According to rev-vdW-DF2, titanium manganese telluride (TiMnTe4) (P-3m1) (+1.5% biaxial strain in the (0001) plane) has an E_strain of 1.950 meV/atom and a ⟨σ∥⟩ (tension positive) of 0.957 GPa.
At the r²SCAN level, Ge4 S1 Se1 Sn4 Te6 (P-1) (-1.2% biaxial strain in the (001) plane) shows an E_strain of 2.989 meV/atom and a ⟨σ∥⟩ (tension positive) of -1.361 GPa.
According to PET-OMat-S+D3(BJ) (machine-learned potential), α-TeVO4 (P21/c) (+1.5% biaxial strain in the (100) plane) has an E_strain of 3.041 meV/atom and a ⟨σ∥⟩ (tension positive) of 2.524 GPa.
According to GGA-PBEsol, Na3GaI4 (I4/mmm) (-3% uniaxial strain along [110]) has an E_strain of 1.892 meV/atom and a σ (uniaxial, tension positive) of -0.587 GPa.
At the MACE-MPA-0 (machine-learned potential) level, tungsten titanium tin selenide (WTiSn2Se8) (C2/m) (+1% biaxial strain in the (001) plane) shows an E_strain of 0.868 meV/atom and a ⟨σ∥⟩ (tension positive) of 0.524 GPa.
According to SevenNet-l3i5 (machine-learned potential), scandium sesquisulfide (Fddd) (-0.8% uniaxial strain along [001]) has an E_strain of 0.413 meV/atom and a σ (uniaxial, tension positive) of -0.771 GPa.
At the r2SCAN+SOC level, the Sr-Ag-Zn compound SrAg4Zn (P-6m2) (+2% biaxial strain in the (0001) plane) shows an E_strain of 5.125 meV/atom and a ⟨σ∥⟩ (tension positive) of 1.833 GPa.
At the rVV10 level, n-butane (C4H10) (-1.2% biaxial strain in the (001) plane) shows an E_strain of 0.387 meV/atom and a ⟨σ∥⟩ (tension positive) of -0.319 GPa.
According to GGA-PBEsol, sodium indate (R-3m) (-2.4% uniaxial strain along [1-100], other dimensions held) has an E_strain of 5.108 meV/atom and a σ (uniaxial, tension positive) of -5.618 GPa.
At the optPBE-vdW level, Ba4SnGeBi4 (Cm) (-1.2% biaxial strain in the (010) plane) shows an E_strain of 1.983 meV/atom and a ⟨σ∥⟩ (tension positive) of -0.622 GPa.
According to rev-vdW-DF2, Mo3 S2 Se4 (Cm) (+2.25% biaxial strain in the (001) plane) has an E_strain of 6.559 meV/atom and a ⟨σ∥⟩ (tension positive) of 2.405 GPa.
At the PET-MAD-S 1.6+D3(BJ) (machine-learned potential) level, C6H11NO2 (P-1) (+1.5% uniaxial strain along [010]) shows an E_strain of -0.185 meV/atom.
At the PET-OMat-S (machine-learned potential) level, the Fe-Ir compound Fe4Ir (I4/m) (-1.2% biaxial strain in the (100) plane) shows an E_strain of 2.846 meV/atom and a ⟨σ∥⟩ (tension positive) of -3.129 GPa.
According to EAM (force field), the W-Mo-Pt compound W3Mo3Pt2 (P-4m2) (-1.2% biaxial strain in the (001) plane) has an E_strain of 1.422 meV/atom and a ⟨σ∥⟩ (tension positive) of -1.162 GPa.
At the CHGNet 0.3.0 (machine-learned potential) level, a sheet of Hg6 S3 Se2 Te1 (+2.4% biaxial strain in its plane) shows an E_strain of 2.073 meV/atom and a mean in-plane stress (σxx + σyy)/2 (negative in compression) of 0.422 N/m.
At the GGA-PBEsol level, cubic perovskite SrNbO3 (Pm-3m) (+2% biaxial strain in the (001) plane) (remark: doubtful) shows an E_strain of 11.72 meV/atom.
According to r2SCAN+D3(BJ), zirconium pentatelluride (Cmcm) (-3% biaxial strain in the (001) plane) has an E_strain of 11.56 meV/atom and a ⟨σ∥⟩ (tension positive) of -1.942 GPa.
At the PET-MAD-S 1.6 (machine-learned potential) level, orthorhombic copper germanide (-1% biaxial strain in the (001) plane) shows an E_strain of 1.376 meV/atom and a ⟨σ∥⟩ (tension positive) of -1.819 GPa.
At the PET-OMAD-S (machine-learned potential) level, NbNi2Al8 (Immm) (+1.5% biaxial strain in the (100) plane) shows an E_strain of 3.585 meV/atom and a ⟨σ∥⟩ (tension positive) of 2.550 GPa.
According to r2SCAN+rVV10, Ga2 Ge2 Te5 (P-3m1) (+1% biaxial strain in the (0001) plane, other dimensions held) (remark: doubtful) has an E_strain of 1.654 meV/atom.
At the GGA-PBEsol level, As4 La1 Sc3 Se4 (Pm) (+2.25% biaxial strain in the (010) plane) shows an E_strain of 9.004 meV/atom and a ⟨σ∥⟩ (tension positive) of 3.073 GPa.
At the MACE-MPA-0 (machine-learned potential) level, scandium bismuth oxide (ScBiO4) (Cmmm) (+1% biaxial strain in the (010) plane, other dimensions held) shows an E_strain of 3.130 meV/atom and a ⟨σ∥⟩ (tension positive) of 3.595 GPa.
At the rev-vdW-DF2 level, Bi3 Sb2 Sc1 Te9 (P3m1) (+1% uniaxial strain along [11-20]) shows an E_strain of 0.485 meV/atom and a σ (uniaxial, tension positive) of 0.471 GPa.
At the BEEF-vdW level, Mo3 S4 Te4 W1 (P-6m2) (+0.75% shear strain between [11-20] and [1-100]) shows an E_strain of -0.058 meV/atom and a τ of 0.135 GPa.
According to EAM (force field), the Ti-Mo-Al compound TiMo4Al (C2/m) (+0.75% uniaxial strain along [001]) has an E_strain of 0.607 meV/atom and a σ (uniaxial, tension positive) of 1.606 GPa.
According to PET-MAD-S 1.6 (machine-learned potential), gallium aluminum nitride (GaAlN2) (Cm) (-2.4% biaxial strain in the (001) plane) has an E_strain of 15.50 meV/atom and a ⟨σ∥⟩ (tension positive) of -9.854 GPa.
At the MACE-MPA-0 (machine-learned potential) level, VFe2Ni3 (P4/mmm) (+0.8% biaxial strain in the (001) plane) shows an E_strain of 1.416 meV/atom and a ⟨σ∥⟩ (tension positive) of 2.413 GPa.
According to HSE, L12 Pd3Sn (-2% biaxial strain in the (001) plane) has an E_strain of 7.091 meV/atom and a ⟨σ∥⟩ (tension positive) of -4.934 GPa.
According to GGA-PBEsol, YVO4 (I41/amd) (+2% biaxial strain in the (100) plane, other dimensions held) (remark: doubtful: two programs disagree under PBEsol) has an E_strain of 10.74 meV/atom.
According to PET-MAD-S 1.6 (machine-learned potential), ScCuPb (P-62m) (+0.8% biaxial strain in the (10-10) plane) has an E_strain of 1.066 meV/atom and a ⟨σ∥⟩ (tension positive) of 1.121 GPa.
At the HSE level, Sr2TaNO3 (Immm) (+3% biaxial strain in the (001) plane, other dimensions held) (remark: doubtful: two programs disagree under PBEsol) shows an E_strain of 27.26 meV/atom.
According to PET-OMat-S (machine-learned potential), the Ag-Sn compound Ag3Sn (P6_3/mmc) (-1.6% biaxial strain in the (10-10) plane) has an E_strain of 2.488 meV/atom and a ⟨σ∥⟩ (tension positive) of -1.263 GPa.